First-principles data

Crystal	Space group	Case	Method	Result
K2BeO2	P21/c	(100) surface	r2SCAN	surface energy 0.35 J/m²
Sb3Te2	R-3m, rhombohedral	-	r2SCAN+rVV10	plasma frequency along a 6.50 eV; plasma frequency along b 6.50 eV; plasma frequency along c 6.54 eV; highest plasma frequency of any direction 6.54 eV